Simulation summary

r2SCAN+rVV10 run on free-standing (111) slab of cubic (Fm-3m) ZrO₂ with 5 cation layers, bare, held to its symmetry (remark: not checked against measurements; keeps its phase only while its symmetry is held) finished: effective coordination number in cation layer 1 (counted from the surface, mean of both faces) = 7.0, effective coordination number in cation layer 2 (counted from the surface, mean of both faces) = 8.0, effective coordination number in cation layer 3 (counted from the surface, mean of both faces) = 8.0
RPBE//rev-vdW-DF2 run on bond scission of adsorbed CNH that gives CN* and H* on ruthenium (101̄1) (remark: not checked against measurements) finished: reaction energy (each species adsorbed separately) = -0.28 eV
PBE0-D3(BJ)/SMD//B3LYP-D4 run on aqueous cleavage of the Si-N bond of Si(NH2)3-NHSiH3 (a cluster model of silicon nitride) by NH2OH (by its O), 3 further explicit waters, etchant at 1 mol/L, associative path (remark: this method missed its lab check) finished: Gibbs energy of the reactant complex relative to the separated reactants (25 °C) = 7.9 kJ/mol, Gibbs energy of the first transition state relative to the separated reactants (Si-O forms and H transfer, 25 °C) = 63.6 kJ/mol, Gibbs energy of the first intermediate relative to the separated reactants (adduct, 25 °C) = 0.8 kJ/mol, Gibbs energy of the second intermediate relative to the separated reactants (adduct, 25 °C) = 49.4 kJ/mol, Gibbs energy of the third transition state relative to the separated reactants (Si-N breaks and H transfer, 25 °C) = 56.2 kJ/mol, Gibbs energy of the product complex relative to the separated reactants (25 °C) = -24.9 kJ/mol
ωB97M-V/SMD//B3LYP-D4 run on the aqueous cleavage of the Si-O bond of SiF3-OSiH3 (a cluster model of SiO2) by H2F3⁻, 3 further explicit waters, etchant at 1 mol/L, associative path (remark: this method missed its lab check) finished: Gibbs energy barrier at 25 °C (largest rise from the reactants or any minimum reached first) = 24.5 kJ/mol, log10 of the Eyring rate per bond in s⁻¹ (25 °C, 1 mol/L of etchant) = 8.5
transition-state theory on HSE06-D3(BJ)//r2SCAN+rVV10 run on amorphous WO₃ with 4.1 × 10¹⁴ OH/cm² (model of W native oxide), reaction O-[C3H9Si]* + Hf(NMe2)4 → O-Hf(NMe2)3* + [C3H9Si]NMe2 (Hf(NMe2)4 = tetrakis(dimethylamido)hafnium) at a full inhibitor layer of (dimethylamino)trimethylsilane (bound by SiMe3(NMe2) + H* → SiC3H9* + C2H7N; 2.7 per nm²), less one molecule per cell,, 1.46 nm² cell, gas at 10 Pa (remark: not checked against measurements; from a constrained structure, not a true saddle; one patch of a glass that a learned potential made; the constraint may raise the top; with estimated vibrations) finished: log10 of the rate constant of the reaction from the adsorbed state in s⁻¹ (250 °C) = -17.4
transition-state theory on r2SCAN+rVV10 run on Cu(111) (clean surface), reaction RuCp2 → C10H9Ru* + H* (by C-H scission; RuCp2 = bis(cyclopentadienyl)ruthenium) at a full inhibitor layer of acetylacetone (enol) (bound by Hacac → C5H7O2* + ½ H2; 2.7 per nm²), 1.48 nm² cell, gas at 10 Pa (remark: not checked against measurements; assumes that the H is carried off; the inhibitors move aside, over an unknown barrier; with estimated vibrations) finished: log10 of the net rate per site in s⁻¹, ignoring competing reactions (150 °C) = -9.4, log10 of the net rate per site in s⁻¹, ignoring competing reactions (250 °C) = -7.6, log10 of the net rate per site in s⁻¹, ignoring competing reactions (350 °C) = -6.3
PBEsol on r2SCAN+rVV10 geometries run on anatase TiO₂ with 1 Ti replaced by Zr in a supercell of 8 formula units, (001) film at -2% biaxial strain, space group P1, the ideal anatase cell's axes a ≤ b (remark: not checked against measurements) finished: mean Born effective charge of Ti along a = 6.49 e, mean Born effective charge of Ti along b = 6.49 e, mean Born effective charge of Ti along c = 5.40 e, mean Born effective charge of Zr along a = 5.87 e, mean Born effective charge of Zr along b = 5.87 e, mean Born effective charge of Zr along c = 5.68 e
RPBE-D3//r2SCAN+rVV10 run on AlMe2Cl adsorbed on Si(111) with one Cl on each top Si atom, coverage 0.87 per nm², intact (remark: not checked against measurements) finished: adsorption energy (against half a free [AlMe2Cl]2 molecule) = 0.24 eV
r²SCAN run on amorphous 2:3:1 indium-gallium-zinc oxide, Ga atom (bonded to 4 O; 2.92 Å from the defect) at an O vacancy (charge 0; the missing O was bonded to 2 In and 1 Ga; nearest metals In at 2.2 Å, In at 2.3 Å, Ga at 2.9 Å, In at 3.0 Å and Zn at 3.4 Å) (remark: not checked against measurements; a learned potential made the glass; it may ionize in a larger cell; with the core hole its sign may differ) finished: initial-state Ga 1s binding-energy shift (relative to its element's mean in the defect-free film) = 0.22 eV, initial-state Ga 1s binding-energy shift (relative to the same atom without the defect) = 0.24 eV
LAK on r2SCAN geometries run on underdense amorphous InGaZnO₄ of density 5.24 g/cm³, O atom (bonded to 1 In, 1 Ga and 1 Zn; 2.88 Å from the defect) at interstitial H (charge +1; as a hydroxyl; nearest metals Zn at 2.7 Å, Zn at 2.7 Å, Zn at 2.7 Å, Zn at 3.5 Å and In at 3.8 Å) (remark: such values missed their lab check; a learned potential made the glass) finished: quadrupole coupling C_Q of ¹⁷O = 2.48 MHz
optB88-vdW//rev-vdW-DF2 run on reaction Ti(C6H6)2(g) + 2 SiH3CH3(g) → TiSi2(s) + 7/3 C6H6(g) + 5 H2(g) (remark: this method missed its lab check, putting depositions too far uphill) finished: electronic reaction energy = -0.04 eV, reaction free energy with each gas at 1 bar (200 °C) = -2.64 eV, reaction free energy with each gas at 1 bar (300 °C) = -3.09 eV, reaction free energy with each gas at 1 bar (400 °C) = -3.56 eV
r²SCAN run on amorphous oxide of In and Zn in the atomic ratio 2:1, O atom (bonded to 3 In; 2.43 Å from the defect) at an O vacancy holding two H (charge 0; as two H on metals; the missing O was bonded to 2 In and 2 Zn; nearest metals In at 2.1 Å, Zn at 2.2 Å, Zn at 2.3 Å, In at 2.3 Å and Zn at 3.3 Å) (remark: such values missed their lab check; a learned potential made the glass) finished: quadrupole coupling C_Q of ¹⁷O = 4.30 MHz, field-gradient asymmetry η = 0.36